Calculated properties

| Crystal | System | Functional | Remark | Result |
|---|---|---|---|---|
| adsorbed SiH3OC(CF3)(CHC(CF3)(O)) on Ir(211) | - | rev-vdW-DF2 | some starts fell apart, so it may be short-lived | longest C-F bond length in the adsorbate 1.37 angstrom |
| oxygen vacancy in 2:1:3 amorphous In-Ga-Zn oxide (In:Ga:Zn cation ratio) | electron chemical potential at the CBM, ½O2 as the reservoir | HISS | a learned potential made the glass; not checked against measurements; some of its traps are shallow in r2SCAN, and may ionise in a larger cell | std. dev. of formation energy over sites, q = 0 0.42 eV |
| gaseous InBr3(thf)⁺ | doublet, cation of: tribromo(tetrahydrofuran)indium | ωB97X-D3(BJ) | - | Hirshfeld charge of the indium atom 0.59 e; Hirshfeld q_min(Br) -0.09 e; maximum Hirshfeld partial charge among the Br atoms 0.06 e; Hirshfeld charge on the tetrahydrofuran ligand 0.38 e; Hirshfeld ρ_s(In) 0.01; minimum Hirshfeld spin population on any Br atom 0.00 |
| the reaction N2H4* + O* → NH2NH* + OH* on Mo/N-terminated β-Mo2N(001) | - | rev-vdW-DF2 | this method missed its lab check; a lower minimum lies just before the saddle; the top lies below the separated reactants or products | activation energy relative to the separately adsorbed reactants -0.14 eV |
| gaseous Sn(SiH3) | name: (silyl)tin | B2GP-PLYP-D3(BJ)//ωB97X-D3(BJ) | not checked against measurements | IE_v 7.20 eV; adiabatic ionization energy (AIE) 7.09 eV; EA_v 1.39 eV; adiabatic electron affinity E_ea 1.48 eV; VDE (anion) 1.55 eV |
| α-cristobalite SiO2(101) with 4.9 single silanols per nm² | etch step (*CH2)(*O)2SiF + HF(g) + NH3(g) → (*CH2)(*O)SiF2 + *OH + NH3(g) (HF breaking the Si-O back bond, with NH3 as the proton's relay; CH2 in place of one of the site's O neighbours), 1.63 nm² cell | rev-vdW-DF2//r2SCAN+rVV10 | not checked against measurements | ΔE_rxn with reactants and products at infinite separation 0.27 eV; ΔE_r for the most favorable site identified (isolated reactants → isolated products) -0.33 eV; adsorbed product complex energy with respect to the isolated reactants -0.35 eV |
| oxygen vacancy in amorphous indium–zinc oxide (In:Zn atomic ratio 1:5) | site mean | HISS | a learned potential made the glass; leaves out levels buried in the valence band, so may be too shallow; some of its traps are shallow in r2SCAN, and may ionise in a larger cell | E_d − E_C (filled KS defect level), q = 0 -1.37 eV |
| amorphous InGaZnO4 quenched at 270 K/ps | Ga atom (neighbours O at 1.92, 1.93, 2.01, 2.15 and 2.33 Å; H at 1.67 Å; nearest metal Ga at 2.83 Å; 1.67 Å from the defect) at an O vacancy holding one H (charge +1; as H on metal; the missing O was bonded to 1 In, 1 Ga and 2 Zn; nearest metals Ga at 1.9 Å, In at 2.2 Å, Zn at 2.3 Å, Zn at 2.5 Å and Zn at 3.6 Å) | LAK on r2SCAN geometries | such values missed their lab check; a learned potential made the glass; includes a lasting rearrangement of the glass | C_Q (e²qQ/h) of ⁷¹Ga -18.6 MHz; η (EFG) 0.33 |
| gaseous TeCl(OEt) | - | PBE0-D3(BJ) | - | μ 2.00 D; HOMO eigenvalue -6.31 eV; computed E_gap (HOMO-LUMO) 4.10 eV; E_ZPE 186.9 kJ mol⁻¹; S⦵(298 K) 370 J/(mol K); wavenumber of the strongest IR-active mode in the harmonic approximation 1076 cm⁻¹ |
| isolated neutral Sn–Te atom pair | lowest unrestricted SCF solution located | scalar-relativistic r2SCAN | - | excess of α over β electrons at an interatomic distance of 0.35 Å 0.00; excess of α over β electrons at an interatomic distance of 0.4 Å 0.00; excess of α over β electrons at an interatomic distance of 0.45 Å 0.00; excess of α over β electrons at an interatomic distance of 0.5 Å 0.00; excess of α over β electrons at an interatomic distance of 0.7 Å 4; excess of α over β electrons at an interatomic distance of 0.8 Å 2 |
| aqueous-phase reaction between Si(OH)3(NHCH3) and H3PO4 giving Si(OH)3(OP(O)(OH)2) and CH3(NH2) | un-ionized molecules at 1 M in pure water, without explicit solvation | ωB97M-V/C-PCM//B3LYP-D4 | checked against only a few measurements | Gibbs free energy change for the reaction at 25 °C -45.3 kJ mol⁻¹ |
| Zn(acac) adsorbed on Ru(0001) | acac: acetylacetonate | optB88-vdW//rev-vdW-DF2 | the same calculation in rev-vdW-DF2 missed its lab check | reaction energy to form it from solid zinc and gaseous CH4, H2O and H2 3.33 eV |
| loss of one Cl atom from adsorbed SiHCl3 to the W(110) surface, leaving SiHCl2* and Cl* | - | optB88-vdW//rev-vdW-DF2 | not checked against measurements | surface reaction energy ΔE, each adsorbate in its own cell -2.68 eV |
| non-crystalline In-Zn oxide of metal composition In:Zn = 2:1 | O atom (of a hydroxyl; neighbours Zn at 2.00 Å (which has 4 O), In at 2.18 Å (6 O), In at 2.26 Å (6 O); H at 1.011 Å; 1.01 Å from the defect) at interstitial H (charge +1; as a hydroxyl; nearest metals Zn at 2.3 Å, In at 2.6 Å, In at 2.7 Å, In at 2.8 Å and In at 2.8 Å) | LAK ΔSCF on r2SCAN geometries | a learned potential made the glass; without the cell's charged background, about 0.2 eV higher per unit of positive charge | O 1s chemical shift in binding energy, referenced to the average of all O sites in the defect-free film 1.40 eV |
| amorphous Si3N4 with 4.3 NH2 and 4.3 NH per 100 Å² of surface | reaction Mo(CO)6 → Mo(CO)5* + CO at a full inhibitor layer of butanoic acid (bound by nPrCOOH + NH2* → C4H7O2* + NH3; 4.3 per nm²), surface cell area 1.16 nm², p = 10 Pa | transition-state theory on HSE06-D3(BJ)//r2SCAN+rVV10 | not checked against measurements; its edge-sharing tetrahedra may be unusually reactive; one patch of a glass that a learned potential made; the slab has a lower form; with estimated vibrations | log10 of net reaction events per site per second at 150 °C, disregarding competing reactions -24.9; log10 of net reaction events per site per second at 250 °C, disregarding competing reactions -20.2; log10 of net reaction events per site per second at 350 °C, disregarding competing reactions -17.0 |
| the gas-phase reaction Mo(EtCp)(CO)2(NO) + H2 → MoH(CO)2(NO) + EtCpH | - | ωB97M-V//PBE0-D3(BJ) | not checked against measurements; the saddle lies below the separated products; oxidative addition wasn't searched | enthalpy of activation, ΔH‡, at T = 298 K for a single step, with separated reactants as the zero of enthalpy 249.7 kJ mol⁻¹; Gibbs free energy of activation at 298 K and 1 bar (one step, relative to separated reactants) 282 kJ mol⁻¹; Gibbs free energy of activation at 500 K and 1 bar (one step, relative to separated reactants) 306 kJ mol⁻¹; Gibbs free energy of activation at 700 K and 1 bar (one step, relative to separated reactants) 331 kJ mol⁻¹ |